First-principles data

- Si2Te3S (C2): LDA formation energy -0.16 eV per atom
- Be₂Zn₃S₄Se (I4̄m2): PBE0 lowest optical phonon at the zone centre (negative if imaginary) 73.74 cm⁻¹